{"compound": "RhAu₂Ga₈", "space_group": "C2/m", "method": "r2SCAN meta-GGA", "DOS at EF [per eV per atom]": 0.32}
{"compound": "YRhSn", "space_group": "P6̄2m", "method": "r2SCAN meta-GGA", "DOS at EF [per eV per atom]": 0.59}
{"compound": "Ti₂RuB₂", "space_group": "P4/mbm", "method": "r2SCAN meta-GGA", "DOS at EF [per eV per atom]": 0.17}
{"compound": "MgZn₂Rh₃O₈", "space_group": "R3̄m", "method": "r2SCAN meta-GGA", "DOS at EF [per eV per atom]": 0.13}
{"compound": "GdYbAg₂", "space_group": "Fm3̄m", "method": "r2SCAN meta-GGA", "DOS at EF [per eV per atom]": 0.98}
{"compound": "HfCu₆Al", "space_group": "Pmm2", "method": "r2SCAN meta-GGA", "DOS at EF [per eV per atom]": 0.37}
{"compound": "Ba₂AlBiAs", "space_group": "P2₁/m", "method": "r2SCAN+rVV10", "DOS at EF [per eV per atom]": 0.39}
{"compound": "ScMgHf₂N", "space_group": "P4/mmm", "method": "r2SCAN meta-GGA", "DOS at EF [per eV per atom]": 0.45}